Calculated properties

With r²SCAN, we obtain for hydrogen interstitial defect in a-In-Mg-O, In/Mg = 5/1 (remark: a learned potential made the glass; not checked against measurements; the RPA puts such levels lower in energy) a standard deviation across samples of the (+1/-1) charge transition level, using the most stable site for each charge state (hydride only for charge -1) of 0.11 eV.